DFT results

| crystal | case | functional | Wiberg bond order (WBO) of the forming yttrium–fluorine bond |
|---|---|---|---|
| first transition state in the aqueous cleavage of the Y-O bond of Y(OH)2(H2O)-OSi(OH)3 (a cluster model of a silicate of Y) by F⁻ | 3 further explicit waters, etchant at 1 mol/L, a path on which the metal first binds the new group; at this point: Y-F forms | ωB97M-V/SMD//B3LYP-D4 | 0.13 |